First-principles data

## MgAu2ZnAl [P3m1], (11-20) surface, 4.4 Å film
PBEsol results
vacuum work function: 4.16 eV

## NbCr6SnGe5 [P-6m2]
r2SCAN results
density of states within about 0.4 eV of the Fermi energy: 0.860 states/eV per atom

## Fe2NiGa inverse Heusler alloy
HSE06 results
density of states within about 0.2 eV of the Fermi energy: 0.480 states/eV per atom
spin polarization near EF: -47.05 %
maximum local spin moment: 3.120 Bohr magnetons

## Rb5H3Cl2 [C2/m], (100) surface, 12.5 Å film
HSE03 results
theoretical smallest valence-to-conduction band gap at the same k-point: 3.052 eV

## BaSrSi4 [P2/m]
LDA results
mean atomic volume: 23.4 A^3/atom

## Y2RuNi [P4/mmm, no. 123], (110) facet, d_slab = 7.1 Å
LDA results
density of states within about 0.2 eV of the Fermi energy: 0.934 states/eV per atom

## PtTe [R-3m, no. 166], calcium dopant on a platinum site, dopant: Ca, 7.14%
r2SCAN+rVV10 results
lattice parameter a: 4.013 angstrom
c: 20.35 angstrom
mean distance between the dopant and its 6 nearest neighbours: 2.976 angstrom
relative change in volume per atom: 3.062 %

## WC-type ruthenium monoboride
LDA results
density of states within about 0.4 eV of the Fermi energy: 0.307 states/eV per atom